Calculated properties

ScGa₃N₄ [Pm3̄m] by GGA-PBE -> longitudinal sound speed in the polycrystalline material 7.693 km/s, polycrystalline shear wave velocity 4.565 km/s, elastic Debye temperature θ_D 690.8 K
GaY₃N₄ [P4̄3m] by PET-OMat-S (machine-learned potential) -> longitudinal sound speed in the polycrystalline material 5.587 km/s, polycrystalline shear wave velocity 2.570 km/s, elastic Debye temperature θ_D 337.9 K
rocksalt scandium(III) nitride [Fm3̄m] by revTPSS -> longitudinal sound speed in the polycrystalline material 10.03 km/s, polycrystalline shear wave velocity 6.234 km/s, elastic Debye temperature θ_D 906.6 K; vs experiment: Debye temperature 721 K
Li2Ca [Fd-3m] by MACE-MPA-0 (machine-learned potential) -> longitudinal sound speed in the polycrystalline material 4.492 km/s, polycrystalline shear wave velocity 2.530 km/s, elastic Debye temperature θ_D 275.1 K
zincblende germanium carbide [F4̄3m] by GGA-PBEsol -> longitudinal sound speed in the polycrystalline material 8.094 km/s, polycrystalline shear wave velocity 5.063 km/s, elastic Debye temperature θ_D 727.4 K
Ga₄P₃As [Cm] by GGA-PBEsol -> longitudinal sound speed in the polycrystalline material 5.752 km/s, polycrystalline shear wave velocity 3.358 km/s, elastic Debye temperature θ_D 403.8 K
rocksalt vanadium(III) nitride [Fm3̄m] by GFN1-xTB (tight binding) -> longitudinal sound speed in the polycrystalline material 5.844 km/s, polycrystalline shear wave velocity 2.617 km/s, elastic Debye temperature θ_D 434.6 K; vs experiment: Debye temperature 420 K (B1, calorimetric, computed per mole of metal atoms, not per mole of all atoms, low-temperature specific heat)
rocksalt stannous selenide by GGA-PBE -> longitudinal sound speed in the polycrystalline material 3.943 km/s, polycrystalline shear wave velocity 2.311 km/s, elastic Debye temperature θ_D 250.6 K; vs experiment: SnSe (Pnma): transverse speed of sound 1250 m/s (ultrasonic pulse echo), Debye temperature 141 K (from elastic constants, ultrasonic pulse echo); SnSe (α, Pnma): longitudinal speed of sound 2717 m/s